Q: What does r²SCAN give for a neutral Cu-on-Tl antisite in PbTl2CuN6O12 in Fmmm, #69 (44-atom simulation cell) (remark: doubtful: the average over energy may be far from the value at the Fermi level itself, and can even change the other way)?
A: The density of states within about 0.4 eV of the Fermi level is 0.091 states/eV per atom and the spin polarisation near the Fermi level is -56.56 %.

Task: estimate the HSE result for the neutral Mo self-interstitial in ReMoS3Te in Pm, #6 (24-atom simulation cell).
Answer: density of states within about 0.4 eV of the Fermi level 0.334 states/eV per atom

Q: What does GGA-PBEsol give for a neutral Pd vacancy (next to 8 Pd and 4 Sc) in LaScPd6 in P4/mmm (32-atom cell)?
A: The density of states within about 0.4 eV of the Fermi level is 0.457 states/eV per atom.

Task: estimate the BEEF-vdW result for Ti13Nb3 in Amm2.
Answer: density of states within about 0.4 eV of the Fermi level 1.460 states/eV per atom

Task: estimate the r²SCAN result for Pt substituting for Rh (next to 12 Ir) in Ir7Rh3 in P-1 (1 in 9).
Answer: density of states within about 0.4 eV of the Fermi level 1.050 states/eV per atom

Q: What does HSE03 give for a neutral Cu-on-Pt antisite in AlCu2Pt in C2/m, #12 (36-atom simulation cell)?
A: The density of states within about 0.4 eV of the Fermi level is 0.252 states/eV per atom.

Task: estimate the SOGGA result for AgPdSrGe2 in I-4m2, #119.
Answer: density of states within about 0.4 eV of the Fermi level 0.453 states/eV per atom

Task: estimate the GGA-PBEsol result for GaZn5Ca6 in C2/m, #12.
Answer: density of states within about 0.4 eV of the Fermi level 0.604 states/eV per atom

Task: estimate the optB88-vdW result for Nb2Au12ZnNi in I4/mmm.
Answer: density of states within about 0.4 eV of the Fermi level 0.993 states/eV per atom

Q: What does r²SCAN give for MoPt7 in I4/mmm?
A: The density of states within about 0.4 eV of the Fermi level is 1.079 states/eV per atom.

Q: What does GGA-PBEsol give for a neutral Ge-on-Rh antisite in NiRh2Ge in Fm-3m, #225 (32-atom simulation cell)?
A: The density of states within about 0.4 eV of the Fermi level is 1.073 states/eV per atom, the spin polarisation near the Fermi level is -18.39 %, the net spin moment of the cell is 4.177 μB and the largest spin moment on one atom is 0.316 μB.

Task: estimate the rVV10 result for a Fe-on-Ru substitution (site 4 of 4) in Ir3Ru7 in P-6m2, #187 (doped with 14.3% iron).
Answer: density of states within about 0.4 eV of the Fermi level 0.980 states/eV per atom, spin polarisation near the Fermi level 0.82 %, net spin moment of the cell 1.941 μB and largest spin moment on one atom 2.186 μB

Task: estimate the GGA-PBEsol result for a Ta-on-Zr substitution (16-fold site) in Al2CuZr in C2/m, #12 (on 1 of 9 sublattice sites).
Answer: density of states within about 0.4 eV of the Fermi level 0.303 states/eV per atom

Task: estimate the HSE12s result for neutral C at an interstitial site in Co3Mo4 in Cmmm, #65 (28-atom simulation cell).
Answer: density of states within about 0.4 eV of the Fermi level 0.562 states/eV per atom

Task: estimate the HSEsol result for a neutral Sc vacancy in CoSc2Si2 in P4/mbm, #127 (30-atom simulation cell).
Answer: density of states within about 0.4 eV of the Fermi level 0.450 states/eV per atom

Q: What does DFT-LDA give for a Ni-on-Mn substitution in L12 Pt3Mn (on 1 of 8 sublattice sites) (remark: doubtful)?
A: The density of states within about 0.4 eV of the Fermi level is 1.051 states/eV per atom, the spin polarisation near the Fermi level is 36.26 %, the net spin moment of the cell is 27.87 μB and the largest spin moment on one atom is 3.565 μB.